MgZnO2 [P3m1], +2% biaxial strain in the (11-20) plane by GGA-PBEsol => mean atomic volume 12.1 Å³/atom
Zn2PBr [#160], -1% biaxial strain parallel to (0001) by PBE+D3(BJ) (remark: without LO-TO splitting) => highest Γ-point phonon frequency 370 1/cm
ruthenium tetraboride [#58], -1.2% [100] uniaxial strain by GGA-PBE => a 4.700 angstrom, cell parameter along the b axis 5.549 angstrom, lattice parameter c 3.149 angstrom, density 5.835 g/cm3, nearest-neighbor distance averaged over all atoms 1.801 angstrom, smallest first-neighbour distance of boron 1.725 angstrom
KCaCO3F [P-6m2], +2% biaxial strain in the (0001) plane, other dimensions held by r²SCAN => electron effective mass m* 0.61 mₑ
Sn2GeSiO8 [#65], -3% [010] uniaxial strain by LDA => calculated min. direct gap 1.335 eV
Pt2S3Se [P3m1] by PET-OMAD-S (machine-learned potential) (remark: doubtful: it includes the strain energy of another functional's geometry) => formation energy per atom -0.40 eV/atom
BaSrZr2O6 [#25], -1.5% biaxial strain parallel to (001) by r²SCAN (remark: doubtful) => orientationally averaged effective hole mass (harmonic average) 1.346 mₑ
PtSn4 [Ccce], -1.5% uniaxial strain along [001] by r²SCAN => mean density of states in a window of roughly ±0.2 eV centred on EF 0.314 states/eV per atom
SnSi5C6 [#5], at 5 gigapascals by LDA => calculated min. direct gap 1.489 eV
CsYCdSe3 [#63] by GGA-PBEsol => orientationally averaged effective hole mass (harmonic average) 0.444 mₑ
GeSiO4 [#8], -1% biaxial strain parallel to (100) by HSE06@PBE => calculated band gap Eg 6.03 eV
EuTlHfF7 [#63] by PBE+U => largest atomic spin magnetic moment 6.740 μ_B